Relaxed structures from a DFT study of the reaction O-H* + (O)2SiH2* → (O)3SiH* + H2 (later ligand exchange; following O-H* + SiH2Cl2 → O-SiH2Cl* + HCl and then O-H* + O-SiH2Cl* → (O)2SiH2* + HCl; the grafted Si is bonded to two O of the surface) on hydroxylated α-Al2O3(0001), with 15.3 bridging OH per nm²

They can include metastable forms, forms that only their symmetry keeps from distorting, and reference structures, such as a clean host or a free molecule. Many lattices were held, and may come from another functional. Learned potentials proposed many of the starting structures, and made any amorphous part.

A slab (49 Al, 19 H, 84 O and 1 Si atoms), relaxed in r2SCAN+rVV10 with the first 35 atoms held:
153
Lattice="12.5758 0 0 -6.2879 10.891 0 0 0 27.5" pbc="T T F"
Al 0.001 0 6
Al 8.085 1.556 6
Al 3.594 3.112 6
Al -0.897 4.668 6
Al 7.187 6.224 6
Al 2.696 7.78 6
Al -1.796 9.335 6
O 11.002 0.59 6.137
O 1.299 1.069 6.137
O 3.871 1.453 6.137
O 6.511 2.146 6.137
O 9.383 2.625 6.137
O -0.621 3.009 6.137
O 2.019 3.702 6.137
O 4.892 4.181 6.137
O 7.464 4.565 6.137
O -2.472 5.258 6.137
O 0.401 5.737 6.137
O 2.972 6.121 6.137
O 5.612 6.814 6.137
O -4.091 7.293 6.137
O -1.519 7.677 6.137
O 1.121 8.369 6.137
O 3.994 8.848 6.137
O 6.565 9.233 6.137
O -3.37 9.925 6.137
O -0.498 10.404 6.137
O 2.074 10.788 6.137
Al 5.39 1.038 7.002
Al 0.899 2.594 7.002
Al 8.984 4.149 7.002
Al 4.492 5.705 7.002
Al 0.001 7.261 7.002
Al -4.49 8.817 7.002
Al 3.594 10.373 7.002
Al 2.695 0.517 7.28
Al 10.78 2.072 7.279
Al 6.289 3.631 7.279
Al 1.799 5.189 7.277
Al -2.695 6.745 7.277
Al 5.389 8.298 7.281
Al 0.9 9.855 7.28
O 4.276 0.07 8.282
O 6.786 0.563 8.277
O 9.601 0.934 8.277
O -0.215 1.619 8.284
O 2.295 2.114 8.28
O 5.106 2.49 8.28
O 7.871 3.177 8.28
O 10.385 3.67 8.28
O 0.615 4.037 8.273
O 3.373 4.731 8.281
O 5.888 5.223 8.278
O 8.701 5.597 8.277
O -1.117 6.294 8.273
O 1.398 6.784 8.276
O 4.207 7.152 8.278
O 6.974 7.844 8.277
O -3.09 8.34 8.276
O -0.284 8.714 8.275
O 2.48 9.405 8.276
O 4.991 9.893 8.275
O -4.773 10.266 8.279
Al 3.594 3.111 9.146
Al -0.89 4.674 9.124
Al 7.187 6.222 9.149
Al 8.088 1.553 9.151
Al 2.696 7.785 9.163
Al -1.793 9.336 9.151
Al 6.288 10.878 9.158
Al 5.39 1.042 9.611
Al 0.891 2.575 9.604
Al 8.975 4.148 9.605
Al 4.492 5.713 9.609
Al 0.006 7.271 9.606
Al -4.492 8.816 9.611
Al 3.589 10.366 9.611
O 0.205 5.612 10.43
O 8.359 0.133 10.454
O 11.187 0.468 10.468
O 1.11 0.954 10.468
O 3.863 1.682 10.464
O 6.689 2.045 10.468
O 9.2 2.522 10.466
O -0.618 3.215 10.477
O 2.177 3.584 10.475
O 4.683 4.081 10.475
O 7.465 4.79 10.46
O -2.289 5.148 10.463
O 2.963 6.337 10.453
O 5.808 6.698 10.458
O 8.319 7.185 10.456
O -1.506 7.903 10.465
O 1.306 8.269 10.453
O 3.802 8.739 10.456
O 6.563 9.449 10.461
O -3.178 9.81 10.466
O -0.681 10.304 10.465
Al 1.801 5.197 11.329
Al 2.692 0.511 11.382
Al 10.774 2.037 11.394
Al 6.283 3.647 11.397
Al -2.669 6.755 11.387
Al 5.382 8.279 11.413
Al 0.913 9.855 11.384
Al 8.056 1.588 11.718
Al 3.57 3.128 11.713
Al -0.971 4.617 11.664
Al 7.196 6.254 11.709
Al -1.801 9.36 11.72
Al 6.264 10.878 11.734
Al 2.69 7.8 11.753
O 6.941 0.453 12.611
H 4.821 0.613 12.644
O 9.594 1.094 12.567
O -0.419 1.521 12.634
O 2.425 2.009 12.611
O 5.104 2.671 12.573
O 7.651 3.107 12.626
O 10.526 3.517 12.612
O 3.128 4.652 12.596
O 6.042 5.146 12.586
O 8.737 5.773 12.562
O -1.263 6.216 12.615
O 1.525 6.712 12.575
O 4.223 7.373 12.593
O 6.794 7.767 12.605
O -2.911 8.216 12.613
H 7.53 8.401 12.627
O -0.27 8.911 12.607
O 2.275 9.339 12.605
O 5.118 9.765 12.583
H 3.044 9.936 12.638
O -4.756 10.426 12.558
O -2.22 10.888 12.621
H 0.369 2.087 12.684
H 8.401 3.726 12.663
H 4.399 6.427 12.713
O 0.501 4.538 12.777
Si 0.22 6.111 13.284
H 7.377 0.163 13.419
H 2.813 1.688 13.431
H -1.594 3.256 13.419
H 2.633 4.497 13.405
H -2.486 7.945 13.432
H 5.336 9.404 13.447
H 9.758 1.365 13.471
H 5.292 2.919 13.479
H 6.363 4.906 13.458
H 8.858 6.065 13.467
H -0.15 9.318 13.467
H -4.589 10.617 13.481
H 0.176 6.369 14.734

A slab (49 Al, 19 H, 84 O and 1 Si atoms), relaxed in r2SCAN+rVV10 with the first 35 atoms held:
153
Lattice="12.5758 0 0 -6.2879 10.891 0 0 0 27.5" pbc="T T F"
Al 0.001 0 6
Al 8.085 1.556 6
Al 3.594 3.112 6
Al -0.897 4.668 6
Al 7.187 6.224 6
Al 2.696 7.78 6
Al -1.796 9.335 6
O 11.002 0.59 6.137
O 1.299 1.069 6.137
O 3.871 1.453 6.137
O 6.511 2.146 6.137
O 9.383 2.625 6.137
O -0.621 3.009 6.137
O 2.019 3.702 6.137
O 4.892 4.181 6.137
O 7.464 4.565 6.137
O -2.472 5.258 6.137
O 0.401 5.737 6.137
O 2.972 6.121 6.137
O 5.612 6.814 6.137
O -4.091 7.293 6.137
O -1.519 7.677 6.137
O 1.121 8.369 6.137
O 3.994 8.848 6.137
O 6.565 9.233 6.137
O -3.37 9.925 6.137
O -0.498 10.404 6.137
O 2.074 10.788 6.137
Al 5.39 1.038 7.002
Al 0.899 2.594 7.002
Al 8.984 4.149 7.002
Al 4.492 5.705 7.002
Al 0.001 7.261 7.002
Al -4.49 8.817 7.002
Al 3.594 10.373 7.002
Al 2.696 0.517 7.279
Al 10.779 2.071 7.278
Al 6.289 3.631 7.28
Al 1.801 5.188 7.276
Al -2.697 6.746 7.279
Al 5.391 8.297 7.282
Al 0.898 9.855 7.28
O 4.274 0.07 8.275
O 6.788 0.562 8.272
O 9.6 0.934 8.278
O -0.218 1.62 8.283
O 2.293 2.115 8.277
O 5.107 2.49 8.275
O 7.873 3.179 8.28
O 10.383 3.674 8.284
O 0.615 4.037 8.271
O 3.375 4.734 8.283
O 5.893 5.225 8.278
O 8.703 5.598 8.285
O -1.116 6.291 8.271
O 1.399 6.782 8.276
O 4.209 7.151 8.282
O 6.973 7.845 8.281
O -3.091 8.339 8.278
O -0.284 8.71 8.276
O 2.48 9.401 8.28
O 4.99 9.892 8.275
O -4.775 10.267 8.277
Al 3.597 3.109 9.149
Al -0.887 4.675 9.116
Al 8.084 1.554 9.151
Al 7.188 6.225 9.164
Al 2.697 7.78 9.16
Al -1.794 9.341 9.157
Al 6.288 10.878 9.153
Al 5.384 1.043 9.607
Al 0.893 2.576 9.6
Al 8.979 4.152 9.607
Al 4.498 5.708 9.612
Al 0.002 7.268 9.599
Al -4.489 8.819 9.615
Al 3.588 10.36 9.609
O 0.216 5.613 10.427
O -0.69 10.308 10.444
O 8.356 0.122 10.452
O 11.183 0.468 10.464
O 1.103 0.957 10.462
O 3.862 1.689 10.457
O 6.693 2.036 10.463
O 9.193 2.522 10.471
O -0.631 3.219 10.467
O 2.183 3.583 10.462
O 4.705 4.075 10.46
O 7.475 4.779 10.473
O -2.284 5.165 10.482
O 2.961 6.345 10.467
O 5.81 6.687 10.469
O 8.308 7.189 10.468
O -1.507 7.894 10.463
O 1.302 8.258 10.462
O 3.809 8.73 10.461
O 6.562 9.454 10.461
O -3.181 9.818 10.463
Al 1.818 5.168 11.341
Al 2.692 0.526 11.386
Al 10.764 2.044 11.376
Al 6.293 3.629 11.395
Al -2.674 6.789 11.4
Al 5.396 8.277 11.393
Al 0.895 9.856 11.392
Al -0.941 4.639 11.64
Al 12.551 0.011 11.726
Al 8.041 1.535 11.723
Al 3.574 3.139 11.719
Al 7.216 6.23 11.744
Al 2.661 7.79 11.745
Al -1.8 9.395 11.736
O 9.604 1.1 12.549
O 4.052 0.024 12.611
O 6.902 0.432 12.576
O -0.44 1.556 12.618
O 2.402 2.032 12.575
O 5.107 2.67 12.57
O 7.647 3.045 12.648
O 10.479 3.584 12.61
O 3.146 4.664 12.58
O 6.088 5.102 12.616
H 3.861 5.32 12.646
O 8.782 5.896 12.627
O 1.495 6.71 12.636
O 4.209 7.301 12.553
O 6.771 7.758 12.613
H -0.121 8.039 12.56
O -2.906 8.241 12.581
H 7.52 8.377 12.65
O -0.269 8.986 12.599
O 2.286 9.328 12.6
O 5.139 9.769 12.605
H 3.053 9.925 12.618
O -4.769 10.445 12.563
H 4.807 0.637 12.657
H 0.346 2.129 12.667
H 8.484 3.525 12.663
O 0.546 4.427 12.702
O -1.162 6.198 12.695
H 9.19 5.066 12.89
H 7.136 0.061 13.431
H -1.673 3.296 13.426
Si 0.306 5.913 13.378
H 5.506 9.478 13.445
H 9.782 1.246 13.478
H 2.715 1.79 13.451
H 5.265 2.921 13.481
H 6.455 4.843 13.466
H 4.35 7.485 13.483
H -2.667 7.939 13.46
H -4.568 10.642 13.478
H 0.302 6.025 14.843
